DFT results

compound; symmetry; functional; result
C6H6MnN4S2; P21/c, no. 14; HSE06; computed band gap 4.47 eV
Ge2LaPdRu; I-4m2, no. 119; r²SCAN; "mean Bader basin volume (La) 21.5 Å³; mean Bader basin volume (Ru) 19.2 Å³; mean Bader basin volume (Pd) 18.6 Å³; mean Bader basin volume (Ge) 17.8 Å³"
CLaO; C2/m, no. 12; r²SCAN; "field gradient Vzz (O) -0.69 ×10²¹ V/m²; field gradient's asymmetry (O) 0.29; quadrupole coupling size (O) 0.424 MHz; highest NQR line (O) 0.125 MHz"
La2PtSn3; Pmm2, no. 25; r²SCAN; energy of formation -0.89 eV per atom
RuSe4W2; P-1, no. 2; r²SCAN; distance to the next valence band 0.18 eV
AgAuGa; P-6m2, no. 187; r²SCAN; "absorption of a small sphere in water (400 to 700 nm) 13 μm²/μm³; absorption of a small sphere in water (700 to 1350 nm) 3.0 μm²/μm³"
Ba3Ga4Pd4; I-43m, no. 217; r²SCAN; "plasma frequency 2.70 eV; rms Fermi velocity 3.34 ×10⁵ m/s; resistivity times mean free path 25.5 ×10⁻¹⁶ Ω m²"
Al2V; I41/amd, no. 141; r²SCAN; "colour CIELAB (L*) 74; colour CIELAB (a*) 1; colour CIELAB (b*) 5; colour CIELAB (C*) 5"